First-principles data

Calculations on Cu12Sn2SiGe (space group Fmm2) with GGA-PBE yield a volume of 13.7 Å³ per atom.

With PET-OMat-S (machine-learned potential), we obtain for anti-CdI2-type Ti2O (at a pressure of 2 GPa) a volume of 12.2 Å³ per atom.

Calculations on MgCdZn2Si2O8 (space group C2) (-1% biaxial strain in the (010) plane) with r²SCAN yield a volume of 12.0 Å³ per atom.

With LDA, we obtain for Ge2Sb2O5 (space group P-3m1) a volume of 14.0 Å³ per atom.